Simulation summary

SCAN run on AuCl (gold(I) chloride), two-dimensional crystal, +0.5% equibiaxial in-plane strain (remark: doubtful: the differences between the cells may be largely numerical noise or rounding) finished: average electron effective mass = 3.06 m_e
PBE run on rhombohedral LiNbS3 (R3c, No. 161), (0001) plane strained biaxially by +1.5%, remaining dimensions unchanged (remark: doubtful: the result may have an error that comes from the set-up or the analysis) finished: average electron effective mass = 0.70 m_e
vdW-DF-cx run on cubic barium titanate, applied [001]–[110] shear of +2.25% finished: average electron effective mass = 0.56 m_e [measured: unstrained BaTiO3 (phase not stated): electron mass 10 m_e (smallest effective mass, slightly oxygen-deficient)]
PBE run on orthorhombic K5PS4Cl2 (Amm2, No. 38), constrained to the Ag5PS4Cl2 lattice finished: average electron effective mass = 0.92 m_e
mBJ run on orthorhombic KYHf2O6 (Amm2, No. 38), constrained to the KLaHf2O6 lattice finished: average electron effective mass = 1.53 m_e
PBE run on trigonal La2YScO6 (P3m1, No. 156) finished: average electron effective mass = 1.36 m_e
r2SCAN+D3(BJ) run on monoclinic ordered InTe0.125S0.125Se0.75 (Cm, No. 8), -0.8% (100) biaxial strain finished: average electron effective mass = 0.13 m_e
PBE run on tetragonal ordered SrHf0.5Ti0.5O3 (I4/m, No. 87) (remark: doubtful) finished: average electron effective mass = 0.81 m_e
LDA run on monoclinic ordered Sn0.5Ge0.5Se0.5Te0.5 (Pm, No. 6), applied [100]–[010] shear of +5.4% (remark: doubtful: the gap is so narrow that the bands may be inverted) finished: average electron effective mass = 0.14 m_e
PBE run on monoclinic ordered GaP0.5As0.5 (Cm, No. 8) finished: average electron effective mass = 0.05 m_e
LDA run on γ-CuBr (F-43m) finished: average electron effective mass = 0.10 m_e [measured: electron mass 0.25 m_e (cubic (Td), single crystal)]
WC run on rhombohedral InAlO3 (R3m, No. 160), -3% (11-20) biaxial strain finished: average electron effective mass = 0.27 m_e